DFT results

## (2,4-dimethylpentadienyl)(ethylcyclopentadienyl)ruthenium adsorbed on amorphous SiO2 with 4.1 Si-CH3 per nm², not dissociated, surface concentration 0.69E14 cm-2
r2SCAN+rVV10 results
remark: not checked against measurements; one small patch, and a learned potential made the glass
ΔE_ads (negative means binding): -0.69 eV